crystal	symmetry	theory	remark	enthalpy of mixing ΔH_mix from the F-43m end members BP and AlP [meV atom⁻¹]
AlBP2	P-4m2	DFT (PBE)	doubtful: it includes the strain energy of another functional's geometry	262.0
AlB3P4	P-43m	DFT (r2SCAN)	doubtful: it includes the strain energy of another functional's geometry	271.3